Relaxed structures from a DFT study of SiH3N(CH3)2 adsorbed on Ni/Si-terminated NiSi(111) precovered with 1.9 Me-amd per nm²

They can include metastable forms and reference structures, such as a clean host or a free molecule. Learned potentials proposed many of the starting structures, and made any amorphous part.

A slab (C14H36N7Ni56Si65), relaxed in rev-vdW-DF2 with the first 68 atoms held:
178
Lattice="12.7812 0 0 -2.3901 12.0786 0 0 0 30" pbc="T T F"
Si 12.391 1.375 6
Si 5.402 4.395 6
Si 11.195 7.415 6
Si 4.207 10.434 6
Ni 7.761 0.351 6.214
Ni 0.773 3.371 6.214
Ni 6.566 6.391 6.214
Ni -0.422 9.41 6.214
Si 2.795 2.331 6.349
Si 8.588 5.351 6.349
Si 1.6 8.37 6.349
Si 7.393 11.39 6.349
Si 8.068 2.721 6.425
Si 1.08 5.741 6.425
Si 6.873 8.76 6.425
Si -0.115 11.78 6.425
Ni 10.09 1.681 6.56
Ni 3.102 4.701 6.56
Ni 8.895 7.721 6.56
Ni 1.907 10.74 6.56
Si 5.46 0.657 6.774
Si 11.253 3.677 6.774
Si 4.265 6.697 6.774
Si 10.058 9.716 6.774
Ni 4.741 2.824 7.511
Ni 10.534 5.844 7.511
Ni 3.546 8.863 7.511
Ni 9.339 11.883 7.511
Ni 1.213 1.257 7.78
Ni 7.007 4.277 7.78
Ni 0.018 7.296 7.78
Ni 5.811 10.316 7.78
Si 7.483 0.404 8.517
Si 0.494 3.424 8.517
Si 6.288 6.443 8.517
Si -0.701 9.463 8.517
Ni 8.646 2.4 8.731
Ni 1.658 5.42 8.731
Ni 7.451 8.439 8.731
Ni 0.463 11.459 8.731
Si 10.668 1.36 8.866
Si 3.16 1.75 8.942
Si 3.68 4.379 8.866
Si 8.953 4.77 8.942
Si 9.473 7.399 8.866
Si 1.965 7.789 8.942
Si 2.485 10.419 8.866
Si 7.758 10.809 8.942
Ni 5.182 0.71 9.077
Ni 10.975 3.73 9.077
Ni 3.987 6.749 9.077
Ni 9.78 9.769 9.077
Si 6.345 2.706 9.291
Si -0.643 5.725 9.291
Si 5.15 8.745 9.291
Si -1.838 11.765 9.291
Ni -0.167 1.853 10.028
Ni 5.627 4.873 10.028
Ni -1.362 7.892 10.028
Ni 4.432 10.912 10.028
Ni 9.087 0.286 10.296
Ni 2.099 3.305 10.296
Ni 7.892 6.325 10.296
Ni 0.903 9.345 10.296
Si 8.368 2.453 11.033
Si 1.38 5.472 11.033
Si 7.173 8.492 11.033
Si 0.185 11.512 11.033
Ni 2.559 7.482 11.239
Ni 3.717 1.431 11.267
Ni 9.489 4.471 11.299
Ni 8.357 10.506 11.258
Si 5.709 0.341 11.409
Si 11.514 3.373 11.437
Si 4.036 3.807 11.446
Si 4.585 6.422 11.389
Si 9.822 6.843 11.426
Si 10.355 9.446 11.402
Si 11.028 0.785 11.485
Ni 6.006 2.716 11.52
Si 2.845 9.841 11.502
Ni -0.95 5.735 11.562
Ni 4.873 8.777 11.595
Ni -2.125 11.807 11.586
Si 1.441 1.726 11.738
Si 6.091 10.737 11.674
Si 7.18 4.75 11.831
Si 0.26 7.737 11.775
Ni 7.651 0.833 12.579
Ni 0.692 3.895 12.56
Ni -0.533 9.973 12.593
Ni 6.487 6.973 12.686
Ni 2.928 5.293 12.797
Ni 9.902 2.312 12.863
Ni 8.791 8.399 12.878
Ni 1.811 11.408 12.971
Ni 10.284 6.432 13.636
Si 2.255 7.36 13.583
Ni 11.487 0.429 13.722
Si 3.333 1.362 13.653
Si 6.665 2.509 13.684
Si 9.157 4.371 13.66
Si 8.022 10.411 13.686
Ni 4.559 3.416 13.757
Ni 3.341 9.418 13.77
Ni 5.671 10.533 13.789
Ni 1.036 1.703 13.895
Si -0.608 5.265 13.934
Si 4.783 5.91 13.875
Si 11.856 2.808 14.031
Ni -0.053 7.464 13.975
Si 10.796 8.704 13.963
Si -1.536 11.568 14.019
Ni 6.83 4.734 14.111
Si 3.813 11.759 14.068
Si 9.197 0.449 14.203
Si 5.373 8.335 14.222
Si 1.075 9.556 14.161
Si 2.288 3.637 14.304
Si 8.117 6.716 14.268
N 0.125 8.999 15.603
N -1.454 10.889 15.64
C -1.334 9.453 15.686
Si 5.317 4.016 15.814
H 6.8 4.638 15.808
H 1.689 6.012 15.85
N 6.343 0.205 15.874
N 8.649 0.807 15.943
N 2.079 3.955 16.024
H 1.971 11.629 15.958
N 7.872 6.961 16.09
N 5.846 8.187 16.084
H 10.677 1.252 16.2
H 4.244 9.513 16.235
H 9.671 5.914 16.286
C 7.436 0.64 16.526
H 2.55 1.974 16.55
H 0.6 0.641 16.558
C 1.72 5.224 16.613
H 1.861 8.422 16.624
C 2.718 12.057 16.64
H 4.634 5.046 16.684
C 6.809 7.512 16.717
C 9.746 1.315 16.782
H 5.625 2.898 16.779
H 10.9 7.729 16.839
H 9.674 9.025 16.814
C -1.583 11.679 16.849
C 8.792 6.149 16.902
C 0.822 8.698 16.858
C 10.754 8.815 16.875
C 4.848 8.887 16.909
H 4.698 0.925 17.028
H 9.591 2.375 17.049
C 2.208 2.909 17.016
H 0.719 5.18 17.095
H 8.322 5.194 17.201
H 2.458 5.514 17.391
H 0.356 7.854 17.39
H 4.168 8.181 17.415
H 1.239 2.702 17.518
H 0.843 9.573 17.535
H 10.36 11.337 17.484
H 2.875 11.35 17.471
H -0.662 11.675 17.466
H 9.879 0.721 17.699
H 5.327 9.542 17.655
H 2.934 3.204 17.802
H 9.127 6.684 17.799
H -1.655 9.183 17.846
C 7.342 0.951 17.998
H 7.812 1.918 18.219
C 6.735 7.333 18.215
H 6.311 0.996 18.35
H 6.922 6.284 18.477
H 7.876 0.185 18.587
H 5.76 7.608 18.619
H 7.502 7.942 18.721

A slab (C14H36N7Ni56Si65), relaxed in rev-vdW-DF2 with the first 68 atoms held:
178
Lattice="12.7812 0 0 -2.3901 12.0786 0 0 0 30" pbc="T T F"
Si 12.391 1.375 6
Si 5.402 4.395 6
Si 11.195 7.415 6
Si 4.207 10.434 6
Ni 7.761 0.351 6.214
Ni 0.773 3.371 6.214
Ni 6.566 6.391 6.214
Ni -0.422 9.41 6.214
Si 2.795 2.331 6.349
Si 8.588 5.351 6.349
Si 1.6 8.37 6.349
Si 7.393 11.39 6.349
Si 8.068 2.721 6.425
Si 1.08 5.741 6.425
Si 6.873 8.76 6.425
Si -0.115 11.78 6.425
Ni 10.09 1.681 6.56
Ni 3.102 4.701 6.56
Ni 8.895 7.721 6.56
Ni 1.907 10.74 6.56
Si 5.46 0.657 6.774
Si 11.253 3.677 6.774
Si 4.265 6.697 6.774
Si 10.058 9.716 6.774
Ni 4.741 2.824 7.511
Ni 10.534 5.844 7.511
Ni 3.546 8.863 7.511
Ni 9.339 11.883 7.511
Ni 1.213 1.257 7.78
Ni 7.007 4.277 7.78
Ni 0.018 7.296 7.78
Ni 5.811 10.316 7.78
Si 7.483 0.404 8.517
Si 0.494 3.424 8.517
Si 6.288 6.443 8.517
Si -0.701 9.463 8.517
Ni 8.646 2.4 8.731
Ni 1.658 5.42 8.731
Ni 7.451 8.439 8.731
Ni 0.463 11.459 8.731
Si 10.668 1.36 8.866
Si 3.16 1.75 8.942
Si 3.68 4.379 8.866
Si 8.953 4.77 8.942
Si 9.473 7.399 8.866
Si 1.965 7.789 8.942
Si 2.485 10.419 8.866
Si 7.758 10.809 8.942
Ni 5.182 0.71 9.077
Ni 10.975 3.73 9.077
Ni 3.987 6.749 9.077
Ni 9.78 9.769 9.077
Si 6.345 2.706 9.291
Si -0.643 5.725 9.291
Si 5.15 8.745 9.291
Si -1.838 11.765 9.291
Ni -0.167 1.853 10.028
Ni 5.627 4.873 10.028
Ni -1.362 7.892 10.028
Ni 4.432 10.912 10.028
Ni 9.087 0.286 10.296
Ni 2.099 3.305 10.296
Ni 7.892 6.325 10.296
Ni 0.903 9.345 10.296
Si 8.368 2.453 11.033
Si 1.38 5.472 11.033
Si 7.173 8.492 11.033
Si 0.185 11.512 11.033
Ni 3.721 1.442 11.237
Ni 9.518 4.47 11.271
Ni 2.54 7.493 11.289
Ni 8.301 10.505 11.265
Si 5.764 0.393 11.406
Si 11.017 0.806 11.434
Si 11.56 3.414 11.402
Si 4.58 6.411 11.414
Si 10.357 9.438 11.428
Si 2.851 9.864 11.375
Ni 6.048 2.729 11.55
Si 4.038 3.806 11.457
Si 9.827 6.844 11.456
Ni 4.861 8.769 11.541
Ni -2.144 11.793 11.542
Ni -0.931 5.766 11.582
Si 7.225 4.744 11.79
Si 0.237 7.76 11.78
Si 1.427 1.715 11.862
Si 6.001 10.793 11.893
Ni 0.727 3.931 12.612
Ni 6.532 6.964 12.585
Ni -0.464 9.961 12.581
Ni 7.592 0.901 12.781
Ni 9.93 2.363 12.844
Ni 2.964 5.375 12.84
Ni 1.761 11.4 12.766
Ni 8.763 8.418 12.873
Ni 3.349 9.451 13.544
Ni 11.539 0.485 13.634
Si 3.482 1.412 13.592
Si 9.19 4.428 13.649
Si 8.032 10.486 13.624
Ni 4.575 3.517 13.691
Ni 10.365 6.519 13.655
Si 2.174 7.405 13.656
Si 6.624 2.618 13.828
Si 11.906 2.849 13.915
Si 5.312 8.452 13.861
Si -1.67 11.475 13.861
Ni 6.875 4.811 14.02
Si -0.459 5.446 13.955
Si 4.905 5.91 13.966
Ni -0.111 7.724 13.994
Si 10.732 8.914 14.007
Si 3.519 11.696 14.129
Ni 1.151 1.711 14.158
Si 2.375 3.664 14.248
Si 1.214 9.697 14.217
Ni 5.666 10.772 14.199
Si 9.355 0.621 14.257
Si 8.192 6.654 14.256
H 2.954 5.853 15.911
N 2.838 12.002 15.887
H 10.056 2.75 15.952
N 2.133 3.941 16.037
N 1.222 10.256 15.979
N 9.226 0.84 16.07
H 6.732 1.358 16.116
H 7.396 8.951 16.135
N 1.045 1.915 16.16
H 9.174 8.883 16.223
N 5.68 10.921 16.215
H 12.183 0.64 16.316
N 8.218 6.991 16.301
H 10.334 6.806 16.414
H 0.293 8.439 16.411
H 4.328 9.34 16.356
C 1.835 11.346 16.494
C 5.803 1.059 16.616
H 5.132 1.937 16.597
H 9.445 5.278 16.626
H 5.517 6.818 16.608
C 8.243 8.449 16.621
C 9.667 2.069 16.723
C 2.636 5.145 16.688
C 1.526 2.97 16.777
C 6.29 11.919 16.818
H -1.47 12.007 16.846
C 0.334 0.863 16.863
H 6.861 4.715 16.94
C 9.443 6.349 16.872
C 0.41 9.428 16.884
H -0.608 9.834 17.028
C 4.964 9.939 17.024
Si 6.773 6.191 17.083
H 8.826 2.578 17.229
H 3.51 4.939 17.334
H 1.854 5.641 17.286
H 10.471 1.898 17.458
H 5.642 9.247 17.554
H 6.036 0.796 17.66
H 8.207 8.598 17.715
H 3.637 0.889 17.771
H 4.311 10.416 17.777
C 1.351 11.874 17.824
H 0.078 1.108 17.906
H 0.904 9.296 17.859
H 9.456 6.49 17.968
H 0.379 11.457 18.094
C 1.458 3.185 18.27
C 6.432 12.015 18.316
H 0.69 3.937 18.516
H 6.992 6.555 18.53
H 9.872 0.135 18.578
H 2.416 3.569 18.647
H 2.059 11.649 18.64
H 8.23 0.771 18.726
H 1.224 2.266 18.813
H 6.122 11.093 18.816

A slab (C14H36N7Ni56Si65), relaxed in rev-vdW-DF2 with the first 68 atoms held:
178
Lattice="12.7812 0 0 -2.3901 12.0786 0 0 0 30" pbc="T T F"
Si 12.391 1.375 6
Si 5.402 4.395 6
Si 11.195 7.415 6
Si 4.207 10.434 6
Ni 7.761 0.351 6.214
Ni 0.773 3.371 6.214
Ni 6.566 6.391 6.214
Ni -0.422 9.41 6.214
Si 2.795 2.331 6.349
Si 8.588 5.351 6.349
Si 1.6 8.37 6.349
Si 7.393 11.39 6.349
Si 8.068 2.721 6.425
Si 1.08 5.741 6.425
Si 6.873 8.76 6.425
Si -0.115 11.78 6.425
Ni 10.09 1.681 6.56
Ni 3.102 4.701 6.56
Ni 8.895 7.721 6.56
Ni 1.907 10.74 6.56
Si 5.46 0.657 6.774
Si 11.253 3.677 6.774
Si 4.265 6.697 6.774
Si 10.058 9.716 6.774
Ni 4.741 2.824 7.511
Ni 10.534 5.844 7.511
Ni 3.546 8.863 7.511
Ni 9.339 11.883 7.511
Ni 1.213 1.257 7.78
Ni 7.007 4.277 7.78
Ni 0.018 7.296 7.78
Ni 5.811 10.316 7.78
Si 7.483 0.404 8.517
Si 0.494 3.424 8.517
Si 6.288 6.443 8.517
Si -0.701 9.463 8.517
Ni 8.646 2.4 8.731
Ni 1.658 5.42 8.731
Ni 7.451 8.439 8.731
Ni 0.463 11.459 8.731
Si 10.668 1.36 8.866
Si 3.16 1.75 8.942
Si 3.68 4.379 8.866
Si 8.953 4.77 8.942
Si 9.473 7.399 8.866
Si 1.965 7.789 8.942
Si 2.485 10.419 8.866
Si 7.758 10.809 8.942
Ni 5.182 0.71 9.077
Ni 10.975 3.73 9.077
Ni 3.987 6.749 9.077
Ni 9.78 9.769 9.077
Si 6.345 2.706 9.291
Si -0.643 5.725 9.291
Si 5.15 8.745 9.291
Si -1.838 11.765 9.291
Ni -0.167 1.853 10.028
Ni 5.627 4.873 10.028
Ni -1.362 7.892 10.028
Ni 4.432 10.912 10.028
Ni 9.087 0.286 10.296
Ni 2.099 3.305 10.296
Ni 7.892 6.325 10.296
Ni 0.903 9.345 10.296
Si 8.368 2.453 11.033
Si 1.38 5.472 11.033
Si 7.173 8.492 11.033
Si 0.185 11.512 11.033
Ni 3.721 1.442 11.237
Ni 9.518 4.47 11.271
Ni 2.54 7.493 11.29
Ni 8.301 10.505 11.265
Si 5.764 0.393 11.405
Si 11.017 0.806 11.434
Si 11.56 3.414 11.402
Si 4.58 6.411 11.414
Si 10.357 9.438 11.428
Si 2.851 9.864 11.375
Ni 6.048 2.729 11.549
Si 4.038 3.806 11.457
Si 9.827 6.844 11.456
Ni 4.861 8.768 11.541
Ni -2.144 11.793 11.543
Ni -0.931 5.766 11.582
Si 7.225 4.743 11.79
Si 0.237 7.76 11.781
Si 1.427 1.716 11.862
Si 6.001 10.793 11.893
Ni 0.727 3.931 12.613
Ni 6.532 6.963 12.585
Ni -0.464 9.961 12.581
Ni 7.592 0.901 12.781
Ni 9.93 2.363 12.843
Ni 2.965 5.375 12.841
Ni 1.761 11.399 12.765
Ni 8.763 8.418 12.873
Ni 3.349 9.451 13.544
Ni 11.539 0.485 13.634
Si 3.481 1.412 13.592
Si 9.19 4.427 13.649
Si 8.032 10.485 13.624
Ni 4.576 3.517 13.689
Ni 10.364 6.519 13.655
Si 2.174 7.405 13.657
Si 6.626 2.618 13.827
Si 11.906 2.849 13.913
Si 5.312 8.452 13.86
Si -1.671 11.474 13.862
Ni 6.875 4.811 14.02
Si -0.459 5.446 13.955
Si 4.905 5.91 13.966
Ni -0.111 7.724 13.994
Si 10.731 8.914 14.006
Si 3.519 11.696 14.129
Ni 1.149 1.71 14.158
Si 2.377 3.662 14.248
Si 1.214 9.697 14.216
Ni 5.666 10.772 14.199
Si 9.355 0.621 14.257
Si 8.192 6.654 14.256
H 2.959 5.847 15.916
N 2.837 12.004 15.886
H 10.085 2.738 15.954
N 2.143 3.933 16.038
N 1.221 10.258 15.979
N 9.224 0.842 16.069
H 6.728 1.362 16.115
H 7.393 8.951 16.135
N 1.04 1.914 16.159
H 9.171 8.885 16.222
N 5.677 10.923 16.216
H 12.184 0.634 16.302
N 8.217 6.992 16.301
H 10.332 6.809 16.415
H 0.289 8.443 16.411
H 4.341 9.328 16.353
C 1.833 11.348 16.492
C 5.799 1.062 16.615
H 5.128 1.939 16.593
H 9.445 5.28 16.627
H 5.516 6.82 16.608
C 8.24 8.45 16.621
C 9.665 2.072 16.721
C 2.655 5.132 16.692
C 1.537 2.962 16.778
C 6.282 11.925 16.818
C 0.319 0.873 16.868
H 6.859 4.717 16.94
C 9.442 6.351 16.872
C 0.406 9.432 16.882
H -1.481 12.019 16.889
H -0.612 9.839 17.022
C 4.962 9.938 17.023
Si 6.772 6.192 17.083
H 8.818 2.599 17.198
H 3.54 4.922 17.322
H 1.882 5.621 17.308
H 10.445 1.896 17.48
H 5.642 9.259 17.568
H 6.032 0.801 17.659
H 8.205 8.599 17.715
H 3.634 0.892 17.767
H 4.294 10.414 17.764
C 1.349 11.878 17.822
H 0.034 1.143 17.897
H 0.896 9.301 17.859
H 9.455 6.492 17.968
H 0.376 11.46 18.092
C 1.489 3.16 18.274
C 6.414 12.029 18.317
H 0.712 3.894 18.544
H 6.991 6.556 18.53
H 9.861 0.103 18.587
H 2.447 3.555 18.64
H 2.055 11.655 18.639
H 8.249 0.817 18.71
H 1.281 2.229 18.808
H 6.056 11.129 18.824

A slab (C14H36N7Ni56Si65), relaxed in rev-vdW-DF2 with the first 68 atoms held:
178
Lattice="12.7812 0 0 -2.3901 12.0786 0 0 0 30" pbc="T T F"
Si 12.391 1.375 6
Si 5.402 4.395 6
Si 11.195 7.415 6
Si 4.207 10.434 6
Ni 7.761 0.351 6.214
Ni 0.773 3.371 6.214
Ni 6.566 6.391 6.214
Ni -0.422 9.41 6.214
Si 2.795 2.331 6.349
Si 8.588 5.351 6.349
Si 1.6 8.37 6.349
Si 7.393 11.39 6.349
Si 8.068 2.721 6.425
Si 1.08 5.741 6.425
Si 6.873 8.76 6.425
Si -0.115 11.78 6.425
Ni 10.09 1.681 6.56
Ni 3.102 4.701 6.56
Ni 8.895 7.721 6.56
Ni 1.907 10.74 6.56
Si 5.46 0.657 6.774
Si 11.253 3.677 6.774
Si 4.265 6.697 6.774
Si 10.058 9.716 6.774
Ni 4.741 2.824 7.511
Ni 10.534 5.844 7.511
Ni 3.546 8.863 7.511
Ni 9.339 11.883 7.511
Ni 1.213 1.257 7.78
Ni 7.007 4.277 7.78
Ni 0.018 7.296 7.78
Ni 5.811 10.316 7.78
Si 7.483 0.404 8.517
Si 0.494 3.424 8.517
Si 6.288 6.443 8.517
Si -0.701 9.463 8.517
Ni 8.646 2.4 8.731
Ni 1.658 5.42 8.731
Ni 7.451 8.439 8.731
Ni 0.463 11.459 8.731
Si 10.668 1.36 8.866
Si 3.16 1.75 8.942
Si 3.68 4.379 8.866
Si 8.953 4.77 8.942
Si 9.473 7.399 8.866
Si 1.965 7.789 8.942
Si 2.485 10.419 8.866
Si 7.758 10.809 8.942
Ni 5.182 0.71 9.077
Ni 10.975 3.73 9.077
Ni 3.987 6.749 9.077
Ni 9.78 9.769 9.077
Si 6.345 2.706 9.291
Si -0.643 5.725 9.291
Si 5.15 8.745 9.291
Si -1.838 11.765 9.291
Ni -0.167 1.853 10.028
Ni 5.627 4.873 10.028
Ni -1.362 7.892 10.028
Ni 4.432 10.912 10.028
Ni 9.087 0.286 10.296
Ni 2.099 3.305 10.296
Ni 7.892 6.325 10.296
Ni 0.903 9.345 10.296
Si 8.368 2.453 11.033
Si 1.38 5.472 11.033
Si 7.173 8.492 11.033
Si 0.185 11.512 11.033
Ni 9.512 4.461 11.245
Ni 3.713 1.44 11.257
Ni 2.533 7.489 11.262
Ni 8.313 10.498 11.263
Si 5.749 0.368 11.414
Si 11.021 0.803 11.424
Si 11.564 3.419 11.39
Si 4.035 3.812 11.425
Si 4.572 6.421 11.394
Si 9.832 6.833 11.447
Si 10.361 9.437 11.409
Si 2.841 9.86 11.44
Ni 6.04 2.721 11.547
Ni 4.848 8.768 11.55
Ni -2.148 11.794 11.544
Ni -0.925 5.773 11.592
Si 0.245 7.764 11.778
Si 1.417 1.718 11.872
Si 7.211 4.732 11.86
Si 6.019 10.773 11.881
Ni 7.697 0.899 12.586
Ni 0.709 3.93 12.609
Ni 6.516 6.948 12.597
Ni -0.472 9.973 12.577
Ni 9.939 2.376 12.804
Ni 2.952 5.375 12.816
Ni 8.757 8.408 12.842
Ni 1.76 11.406 12.858
Ni 11.52 0.493 13.634
Si 3.445 1.416 13.623
Ni 4.543 3.494 13.632
Si 9.242 4.45 13.597
Si 2.189 7.407 13.64
Ni 3.334 9.505 13.645
Si 8.061 10.485 13.633
Ni 10.346 6.522 13.662
Si 6.487 2.401 13.882
Si 11.872 2.859 13.935
Si 4.902 5.869 13.906
Si 5.309 8.463 13.866
Si -1.699 11.479 13.856
Si -0.515 5.402 13.982
Ni -0.139 7.681 13.987
Si 10.718 8.896 13.957
Si 3.719 11.894 13.97
Si 9.327 0.692 14.218
Ni 1.115 1.727 14.174
Si 2.36 3.671 14.239
Ni 6.907 4.733 14.156
Si 8.16 6.676 14.238
Si 1.137 9.601 14.225
Ni 5.753 10.775 14.198
H 9.024 3.097 15.85
H 3.22 5.755 15.946
N 9.093 1.015 15.995
N 2.1 3.993 16.017
N 8.027 6.885 16.048
H 8.941 8.763 16.041
H 0.181 11.909 16.072
H 1.963 11.907 16.14
N 0.974 1.983 16.178
H 5.204 3.594 16.239
N 6.791 4.941 16.153
N 5.966 10.922 16.217
H 12.679 0.199 16.319
H 3.186 9.882 16.345
N 1.078 9.981 16.258
H 5.308 8.954 16.468
C 9.344 2.332 16.573
C 2.545 5.235 16.64
H 2.372 8.326 16.639
C 1.052 11.446 16.554
C 8.839 7.898 16.713
H -1.599 9.81 16.657
H 10.413 2.505 16.789
C 1.414 3.08 16.757
H 1.693 5.908 16.846
C 7.415 5.912 16.779
C 2.328 9.406 16.838
C 6.409 12.025 16.782
C 5.988 3.985 16.904
H 9.854 7.522 16.94
H -0.255 7.698 16.91
C 0.238 1.009 16.978
Si -0.334 9.169 17.086
C 5.727 9.769 17.074
H 6.588 3.117 17.235
H 12.118 1.444 17.446
H 8.758 2.48 17.492
H 6.659 9.391 17.529
H 3.099 5.053 17.575
H 8.373 8.249 17.645
H 1.022 11.608 17.646
H 0.862 0.569 17.778
H 5.496 4.436 17.781
H 2.354 9.596 17.926
H 5.021 9.997 17.893
C 1.197 3.388 18.216
C 9.02 0.04 18.272
H 0.743 4.383 18.332
C 7.513 5.986 18.284
H 9.705 0.854 18.531
H -0.064 9.515 18.527
H 8.55 6.189 18.586
H 0.549 2.653 18.7
H 6.888 6.798 18.689
H 7.054 11.18 18.652
H 8.07 0.207 18.806
H 2.157 3.406 18.756
H 7.202 5.048 18.752

A slab (C14H36N7Ni56Si65), relaxed in rev-vdW-DF2 with the first 68 atoms held:
178
Lattice="12.7812 0 0 -2.3901 12.0786 0 0 0 30" pbc="T T F"
Si 12.391 1.375 6
Si 5.402 4.395 6
Si 11.195 7.415 6
Si 4.207 10.434 6
Ni 7.761 0.351 6.214
Ni 0.773 3.371 6.214
Ni 6.566 6.391 6.214
Ni -0.422 9.41 6.214
Si 2.795 2.331 6.349
Si 8.588 5.351 6.349
Si 1.6 8.37 6.349
Si 7.393 11.39 6.349
Si 8.068 2.721 6.425
Si 1.08 5.741 6.425
Si 6.873 8.76 6.425
Si -0.115 11.78 6.425
Ni 10.09 1.681 6.56
Ni 3.102 4.701 6.56
Ni 8.895 7.721 6.56
Ni 1.907 10.74 6.56
Si 5.46 0.657 6.774
Si 11.253 3.677 6.774
Si 4.265 6.697 6.774
Si 10.058 9.716 6.774
Ni 4.741 2.824 7.511
Ni 10.534 5.844 7.511
Ni 3.546 8.863 7.511
Ni 9.339 11.883 7.511
Ni 1.213 1.257 7.78
Ni 7.007 4.277 7.78
Ni 0.018 7.296 7.78
Ni 5.811 10.316 7.78
Si 7.483 0.404 8.517
Si 0.494 3.424 8.517
Si 6.288 6.443 8.517
Si -0.701 9.463 8.517
Ni 8.646 2.4 8.731
Ni 1.658 5.42 8.731
Ni 7.451 8.439 8.731
Ni 0.463 11.459 8.731
Si 10.668 1.36 8.866
Si 3.16 1.75 8.942
Si 3.68 4.379 8.866
Si 8.953 4.77 8.942
Si 9.473 7.399 8.866
Si 1.965 7.789 8.942
Si 2.485 10.419 8.866
Si 7.758 10.809 8.942
Ni 5.182 0.71 9.077
Ni 10.975 3.73 9.077
Ni 3.987 6.749 9.077
Ni 9.78 9.769 9.077
Si 6.345 2.706 9.291
Si -0.643 5.725 9.291
Si 5.15 8.745 9.291
Si -1.838 11.765 9.291
Ni -0.167 1.853 10.028
Ni 5.627 4.873 10.028
Ni -1.362 7.892 10.028
Ni 4.432 10.912 10.028
Ni 9.087 0.286 10.296
Ni 2.099 3.305 10.296
Ni 7.892 6.325 10.296
Ni 0.903 9.345 10.296
Si 8.368 2.453 11.033
Si 1.38 5.472 11.033
Si 7.173 8.492 11.033
Si 0.185 11.512 11.033
Ni 3.737 1.446 11.242
Ni 9.53 4.466 11.249
Ni 8.334 10.476 11.218
Ni 2.535 7.493 11.287
Si 5.749 0.374 11.403
Si 11.511 3.386 11.408
Si 4.531 6.406 11.416
Si 10.371 9.426 11.429
Si 2.876 9.828 11.426
Si 11.015 0.773 11.47
Si 4.036 3.804 11.458
Si 9.849 6.802 11.499
Ni 6.041 2.73 11.556
Ni -0.915 5.743 11.606
Ni 4.907 8.756 11.573
Ni -2.121 11.786 11.578
Si 1.461 1.697 11.729
Si 7.263 4.718 11.741
Si 0.24 7.769 11.766
Si 6.04 10.81 11.77
Ni 0.643 3.877 12.582
Ni 6.458 6.905 12.574
Ni -0.473 9.962 12.615
Ni 7.607 0.914 12.651
Ni 2.929 5.33 12.85
Ni 8.73 8.372 12.826
Ni 1.786 11.378 12.781
Ni 9.932 2.324 12.866
Si 3.394 1.329 13.636
Ni 3.467 9.338 13.606
Si 7.949 10.421 13.592
Ni 11.479 0.41 13.691
Ni 4.466 3.421 13.705
Si 9.2 4.407 13.654
Si 2.158 7.364 13.672
Ni 10.384 6.463 13.755
Ni 1.067 1.481 13.872
Si 6.483 2.45 13.881
Ni 6.861 4.645 13.88
Ni 5.622 10.782 13.943
Si 11.896 2.679 14.003
Si -0.15 5.56 14.023
Si 4.874 5.727 14.024
Ni -0.111 7.795 13.956
Si 5.696 8.561 13.978
Si 10.671 8.847 13.997
Si -1.798 11.339 13.98
Si 2.233 3.577 14.213
Si 8.104 6.646 14.223
Si 1.29 9.689 14.223
Si 3.535 11.605 14.181
Si 9.293 0.546 14.266
N 11.939 3.451 15.588
N 4.958 6.554 15.583
C 0.163 4.544 15.721
C 5.999 7.62 15.695
N 1.533 3.995 15.768
N 7.359 7.06 15.76
N 1.213 10.286 15.967
N 3.01 11.835 15.953
H 7.228 0.721 16.259
H 10.285 2.409 16.322
H 3.232 5.624 16.305
H -0.153 8.73 16.264
H 10.104 4.175 16.414
C 10.833 3.345 16.521
C 3.867 6.49 16.543
H 3.216 7.389 16.503
C 1.942 11.266 16.539
H 11.71 0.054 16.646
H 4.751 9.062 16.737
H 9.409 9.692 16.669
C 6.257 0.63 16.767
H 2.884 2.795 16.828
H -1.083 5.946 16.821
C 5.737 8.588 16.847
H 6.493 9.386 16.812
C 0.188 9.632 16.797
H 5.83 1.642 16.872
C -0.099 5.463 16.912
H 8.724 5.93 16.878
H 0.666 6.254 16.916
C 1.901 3.269 16.98
C 7.741 6.406 17.007
H -0.691 10.278 16.96
H 1.171 2.471 17.218
H 7.015 5.62 17.293
H 11.181 3.319 17.566
H 4.24 6.378 17.575
C 11.694 0.042 17.751
H 6.443 0.196 17.761
H 7.824 7.125 17.84
H 5.784 8.1 17.835
H 0.6 9.32 17.77
C 9.453 9.696 17.773
H 1.986 3.942 17.852
H -0.056 4.934 17.878
C 1.522 11.742 17.906
H 0.427 11.751 17.981
H 10.63 0.061 18.07
H 4.273 0.677 18.103
H 12.177 0.966 18.105
H 10.076 8.844 18.088
H 8.423 9.526 18.149
N 10.02 10.952 18.253
H 1.902 11.082 18.703
Si -2.08 11.009 19.84
H 1.061 0.216 19.965
H -1.157 9.843 19.985
H 9.709 10.948 20.969
